* Ga3Al2P4As (Cm): GGA-PBEsol longitudinal sound velocity v<sub>l</sub> (polycrystalline) 6.298 km s⁻¹, transverse acoustic velocity v<sub>T</sub> in polycrystalline form 3.602 km s⁻¹, elastic Debye temperature θ<sub>D</sub> 433.8 K
* GaAl<sub>3</sub>B<sub>2</sub>As<sub>5</sub>P (Cm): PET-OMat-S (machine-learned potential) longitudinal sound velocity v<sub>l</sub> (polycrystalline) 6.029 km s⁻¹, transverse acoustic velocity v<sub>T</sub> in polycrystalline form 3.500 km s⁻¹, elastic Debye temperature θ<sub>D</sub> 429.0 K